First-principles data

trigonal Al3Cu4Ru in P3m1
functional: r²SCAN
resistivity ρ at 300 K: 36.0 uOhm cm

tetragonal Cu2AgMg in P4/mmm, on the lattice of MgRhCu2
functional: GGA-PBEsol
resistivity ρ at 300 K: 3.1 uOhm cm

orthorhombic W3NbCN3 in Amm2
functional: GGA-PBEsol
resistivity ρ at 300 K: 24.0 uOhm cm

orthorhombic Cu3Pt in Cmmm
functional: r²SCAN
resistivity ρ at 300 K: 3.2 uOhm cm
observed: Cu3Pt (Fm-3m): resistivity 1.8 μΩ cm (298 K, disordered, phonon part only)